DFT results

* gold impurity at the CSL Σ5 (310)[001] symmetric tilt boundary in fcc copper, substitutional at the most compressed Cu site, one solute per 0.81 nm²: r2SCAN (remark: this method missed its lab check) solute binding energy relative to a substitutional site in bulk Cu, negative if bound -0.19 eV